Computed values

## bare β-Ga2O3(010), surface Ga atom (bonded to 3 O, and to Cl of the adsorbate; 0.1 Å below the adsorbate-free surface's top heavy atom) beside reacted Cl2 (split into Cl (on O) and Cl (on Ga)), coverage 0.73 per nm²
HSE06 ΔSCF on r²SCAN+rVV10 geometries results
remark: its lab check passed, but had no case like this; the surface is metastable, as it has a lower form; its calibration, in a metal, may not carry over; other products may be lower
BE(Ga 2p3/2) relative to E_vac of the surface prior to adsorption (single-line experimental calibration): 1123.41 eV